Ba2NiWO6 (111) surface (space group Fm-3m) by r²SCAN+U+rVV10 -> ionization potential (IP) 4.63 eV
Tl2ZnSnTe4 (space group I-42m) by HSE06 -> mean atomic volume 32.8 A^3/atom
CuBe2GaTe4 (space group I-4) by r²SCAN+rVV10 -> bulk modulus 60 GPa
HfZn (space group Pnma) by r2SCAN -> theoretical band gap 0.00 eV
Gd2S3-type Y2O3, Cu_Y defect by the study of a defect (r²SCAN, against HSE06's band edges) -> defect formation energy for a midgap Fermi level, minimized over the allowed atomic chemical potentials 1.47 eV
Rh2Si (013) surface (space group Pnma) by r2SCAN -> E_surf 2.09 J m⁻²
TmCu2Ge2 (103) surface (space group I4/mmm) by the study of adsorption in BEEF-vdW (on RPBE's structures) -> Bayesian error estimate for the OH adsorption energy (BEEF-vdW) 0.31 eV, BEEF-vdW error estimate for E_ads(Cl) 0.23 eV, σ_BEEF-vdW(ΔE_ads(Cl) − ΔE_ads(OH)) 0.09 eV
Sr2V5O9 (space group P4/mmm), no spin by r2SCAN -> formation energy per atom -2.75 eV/atom
YbAuSi (space group Imm2) by r²SCAN+rVV10 -> bulk modulus 100 GPa
Mn6ZnGaN2 (space group P4/mmm) by r2SCAN -> formation energy per atom -0.40 eV/atom
Bi12CoIn3O28 (space group C2) by HSE06 -> theoretical band gap 1.75 eV
V5GeSi2 (211) surface (space group I4/mcm) by PBEsol -> E_surf 2.70 J m⁻²
LaGdAl4 (space group F-43m) by r2SCAN -> mass per unit volume 5.21 g cm⁻³, energy above the lowest-energy combination of other phases 21 meV atom⁻¹, energy of cohesion 4.25 eV/atom, total DOS at the Fermi energy 0.44 per eV per atom
Ag7AuTa4Nb4O24 (space group I4mm), (101) surface by r2SCAN -> E_surf 0.97 J m⁻²
wurtzite-stannite Cu2CdSiSe4 by HSE06 -> HSE06 hole complexity factor 1.0, mh* in the lightest direction (HSE06) 0.40 m₀, maximum effective mass of holes over all directions with the HSE06 hybrid functional 1.43 m₀, min[E_VB1(k) − E_VB2(k)] for the top two valence bands near the VBM (HSE06) 0.07 eV, assured hole Fermi surface complexity factor (HSE06) 1.0, assured valence-band density of states effective mass at the HSE06 level 0.74 m₀
SrSiTeO6 (2-1-12) surface (space group P312) by HSE06, as a correction to r²SCAN+rVV10 -> ionization potential from the HSE06 hybrid functional 8.13 eV, HSE06 electron affinity of the most stable surface 2.40 eV